Computed values

compound  symmetry  functional  magnetic moment [μB per atom]
Na2UO4  Cmmm, No. 65  r²SCAN  0.0
Li3Y2IrI4  R-3m, No. 166  r2SCAN+rVV10  0.0
Rb2Tl3InCr6O24  C2/m  r2SCAN+rVV10  0.0
ordered Cs0.5Rb0.5Br2.5Cl0.5  P2_1, No. 4  r2SCAN+rVV10  0.0